Computed values

## CdHg2S2Se in C2
LDA results
hole effective mass mh* harmonically averaged over directions: 0.764 m_0

## Sc4O4IBr3 in Cm
HSE06+D3(BJ) results
effective mass of electrons: 1.88 m_0

## Cs2GeCl5I in I4mm, +1.5% (110) biaxial strain
PBEsol results
remark: doubtful
orientationally averaged electronic relative permittivity εr,∞: 3.354
mean long-wavelength refractive index: 1.831

## InGa5Sb6 in R3
PBEsol+D3 results
V/N: 29 Å³ per atom

## La2YCd in P4/mmm
HSE06 results
E_form: -0.1 eV per atom

## Sc2AlHg in Fm-3m
HSE06 results
E_form: -0.5 eV per atom

## molybdenum phosphide in Cmcm
r²SCAN-L results
near-Fermi-level density of states (DOS, window half-width ≈ 0.2 eV): 0.640 states/eV per atom
average band velocity magnitude at EF: 4.813 10⁵ m/s

## AuNiSb in F-43m
PBEsol results
lowest optical phonon frequency at Γ (imaginary shown as negative): 118.3 cm-1
electron-phonon coupling strength λ: 0.454
mean free path of electrons at 300 K: 7.727 nm